Within r2SCAN+rVV10, K2BH4 (#11) is found to have a nearest-neighbour bond length d(B–H) of 1.22 angstrom and a nearest-neighbour bond length d(K–H) of 2.70 angstrom.
C12H14Br2N2PdS (P-1) was studied in r2SCAN+rVV10, where its average Bader volume of N equals 11.0 Å³, its average Bader volume of H equals 6.2 Å³, its average Bader volume of Pd equals 19.7 Å³, its average Bader volume of C equals 10.0 Å³, its average Bader volume of S equals 19.0 Å³ and its average Bader volume of Br equals 38.3 Å³.